First-principles data

* Cu2O (Pn-3m), +1.5% biaxial strain in the (001) plane: DFT (PBE) strain energy per atom 0.864 meV atom⁻¹
* Si₂C₃ (R3m), 12 GPa: DFT (PBEsol) cell length a 2.756 Å, cell length c 40.40 Å, mass density 3.457 g cm⁻³, nearest-neighbor distance averaged over all atoms 1.713 Å, smallest first-neighbour distance of silicon 1.748 Å, longest Si–neighbour distance in the first coordination sphere 1.926 Å